Computed values

With HSE06 on r2SCAN+rVV10 geometries, we obtain for wurtzite Ga0.75Sc0.25N with La on 12.5% of the cation sites (stress-free, one quasi-random Ga30Sc12La6N48 cell, lowest unconstrained path found for polarization reversal in 48 formula units) a calculated bandgap energy (at the transition state) of 2.95 eV.
Calculations on zincblende ZnO with 33.3% Be cation substitution (stress-free, Zn$_{32}$Be$_{16}$O$_{48}$ SQS supercell, one configuration) with r2SCAN meta-GGA (remark: the same calculation in HSE06 missed its lab check) yield a calculated bandgap energy (counting any defect levels) of 2.29 eV.
Calculations on Ruddlesden-Popper Sr4Ti3O10 with 1 La for Sr and 1 Al for Ti in 2 formula units (lowest arrangement found, stress-free, space group C2) with DD-PBE0 on r2SCAN+rVV10 geometries (remark: not checked against measurements) yield a calculated bandgap energy of 3.52 eV.
Calculations on Si-substituted ZrO$_{2}$ in the antipolar orthorhombic Pbca structure (6.25% of cation sites) with uncompensated vacancies on 1.56% of the O sublattice (stress-free, Zr$_{30}$Si$_{2}$O$_{63}$ SQS supercell, one configuration) with HSE06 on r2SCAN+rVV10 geometries (remark: not checked against measurements) yield a calculated bandgap energy (counting any defect levels) of 2.81 eV.
Calculations on m-phase ZrO$_{2}$ (P21/c) with a tellurium content of 6.25% of all cations (stress-free, Zr$_{30}$Te$_{2}$O$_{64}$ SQS supercell, one configuration) with r2SCAN meta-GGA (remark: not checked against measurements) yield a calculated bandgap energy (counting any defect levels) of 3.48 eV.
With r2SCAN meta-GGA, we obtain for polar orthorhombic (Pca21) ZrO2 with Ba on 6.25% of the cation sites and compensating vacancies on 3.12% of the O sites ((001) film at 0% biaxial strain, one quasi-random Zr30Ba2O62 cell) (remark: not checked against measurements) a calculated bandgap energy (counting any defect levels) of 4.18 eV.
Calculations on wurtzite-type AlN with zinc substituted on 16.7% and vanadium on 8.33% of the cation sites (unstressed, one Al$_{36}$Zn$_{8}$V$_{4}$N$_{48}$ SQS, +P to −P along the lowest unconstrained path located, 48 f.u. switched) with HSE06 on r2SCAN+rVV10 geometries yield a calculated bandgap energy (at the transition state) of 1.57 eV.
With r2SCAN meta-GGA, we obtain for Y-doped wurtzite AlN with Y on 16.7% of cation sites ((0001) film, equibiaxial strain +3%, one SQS realization, cell contents Al$_{40}$Y$_{8}$N$_{48}$) (remark: the same calculation in HSE06 missed its lab check) a calculated bandgap energy (counting any defect levels) of 3.58 eV.
With HSE06 on r2SCAN+rVV10 geometries, we obtain for polar orthorhombic (Pca21) Hf0.5Zr0.5O2 with Gd on 6.25% of the cation sites and compensating vacancies on 1.56% of the O sites ((111) film at +2% biaxial strain, one quasi-random Hf15Zr15Gd2O63 cell, lowest unconstrained path found for polarization reversal in 32 formula units) (remark: 4f levels left out) a calculated bandgap energy (at the transition state) of 5.25 eV.
With r2SCAN+rVV10, we obtain for undoped tetragonal Hf$_{0.25}$Zr$_{0.75}$O$_{2}$ (P42/nmc) with charge-uncompensated vacancies on 4.69% of O sites (stress-free, Zr$_{24}$Hf$_{8}$O$_{61}$ SQS supercell, one configuration) (remark: not checked against measurements) a calculated bandgap energy (counting any defect levels) of 0.99 eV.
Calculations on cation-codoped polar orthorhombic ZrO$_{2}$ containing Sc (6.25% of cation sites) and Ta (6.25% of cation sites) (stress-free, Zr$_{28}$Sc$_{2}$Ta$_{2}$O$_{64}$ SQS supercell, one configuration) with HSE06 on r2SCAN+rVV10 geometries (remark: not checked against measurements) yield a calculated bandgap energy (counting any defect levels) of 5.27 eV.
Calculations on monoclinic P21/c ZrO$_{2}$ co-doped with Al (9.38%) and V (9.38%) on the cation sublattice (stress-free, Zr$_{26}$Al$_{3}$V$_{3}$O$_{64}$ SQS supercell, one configuration) with HSE06 hybrid DFT (remark: not checked against measurements) yield a calculated bandgap energy (counting any defect levels) of 3.76 eV.
With DFT-LDA, we obtain for zincblende Al$_{0.67}$Sc$_{0.33}$N with 12.5% In cation substitution (stress-free, Al$_{26}$Sc$_{16}$In$_{6}$N$_{48}$ SQS supercell, one configuration) (remark: the same calculation in HSE06 missed its lab check) a calculated bandgap energy (counting any defect levels) of 2.76 eV.
Calculations on m-phase HfO$_{2}$ (P21/c) with a silicon content of 12.5% of all cations (stress-free, Hf$_{28}$Si$_{4}$O$_{64}$ SQS supercell, one configuration) with HSE06 on r2SCAN+rVV10 geometries (remark: not checked against measurements; the monoclinic phase is strongly distorted) yield a calculated bandgap energy (counting any defect levels) of 5.88 eV.
With HSE06 on r2SCAN+rVV10 geometries, we obtain for Sc-doped wurtzite GaN with Sc on 25% of cation sites ((0001) film, equibiaxial strain +1%, one SQS realization, cell contents Ga$_{36}$Sc$_{12}$N$_{48}$) (remark: this method missed its lab check) a calculated bandgap energy (counting any defect levels) of 3.49 eV.
Calculations on zincblende Al$_{0.83}$Sc$_{0.17}$N with 16.7% La cation substitution (stress-free, Al$_{32}$Sc$_{8}$La$_{8}$N$_{48}$ SQS supercell, one configuration) with DFT-LDA (remark: the same calculation in HSE06 missed its lab check) yield a calculated bandgap energy (counting any defect levels) of 2.03 eV.
Calculations on polar orthorhombic (Pca21) HfO2 with Ga on 12.5% of the cation sites and Ta on 12.5% of the cation sites (stress-free, one quasi-random Hf24Ga4Ta4O64 cell) with HSE06 on r2SCAN+rVV10 geometries (remark: not checked against measurements) yield a calculated bandgap energy (counting any defect levels) of 5.23 eV.
With r2SCAN meta-GGA, we obtain for Lu-doped wurtzite GaN with Lu on 8.33% of cation sites ((0001) film, equibiaxial strain 0%, one SQS realization, cell contents Ga$_{44}$Lu$_{4}$N$_{48}$) (remark: the same calculation in HSE06 missed its lab check) a calculated bandgap energy (counting any defect levels) of 2.40 eV.
With DFT (PBEsol), we obtain for In-doped wurtzite Ga$_{0.75}$Sc$_{0.25}$N with In on 8.33% of cation sites (stress-free, Ga$_{32}$Sc$_{12}$In$_{4}$N$_{48}$ SQS supercell, one configuration) (remark: the same calculation in HSE06 missed its lab check) a calculated bandgap energy (counting any defect levels) of 2.11 eV.
Calculations on antipolar orthorhombic Pbca HfO$_{2}$ with a germanium cation fraction of 25% (stress-free, Hf$_{24}$Ge$_{8}$O$_{64}$ SQS supercell, one configuration) with DFT (PBEsol) (remark: not checked against measurements) yield a calculated bandgap energy (counting any defect levels) of 2.89 eV.
Calculations on Ca-doped wurtzite Zn$_{0.67}$Mg$_{0.33}$O with Ca on 8.33% of cation sites (stress-free, Zn$_{28}$Mg$_{16}$Ca$_{4}$O$_{48}$ SQS supercell, one configuration) with r2SCAN meta-GGA (remark: the same calculation in HSE06 missed its lab check) yield a calculated bandgap energy (counting any defect levels) of 2.24 eV.
Calculations on polar orthorhombic (Pca21) Hf0.5Zr0.5O2 with Y on 6.25% of the cation sites and compensating vacancies on 1.56% of the O sites ((001) film at +1% biaxial strain, one quasi-random Hf15Zr15Y2O63 cell) with DFT-LDA (remark: not checked against measurements) yield a calculated bandgap energy (counting any defect levels) of 3.34 eV.
With HSE06 on r2SCAN+rVV10 geometries, we obtain for Cd-doped polar orthorhombic ZrO$_{2}$ (Pca2₁) with Cd on 6.25% of cation sites and charge-compensating vacancies on 3.12% of O sites (zero stress, single Zr$_{30}$Cd$_{2}$O$_{62}$ SQS, homogeneous polarization switching via Pbcm, O ions crossing the cation planes) a calculated bandgap energy (at the transition state) of 4.36 eV.
With HSE06 on r2SCAN+rVV10 geometries, we obtain for polar orthorhombic (Pca21) Hf0.5Zr0.5O2 with Ge on 6.25% of the cation sites (stress-free, one quasi-random Hf15Zr15Ge2O64 cell) (remark: not checked against measurements) a calculated bandgap energy (counting any defect levels) of 5.55 eV.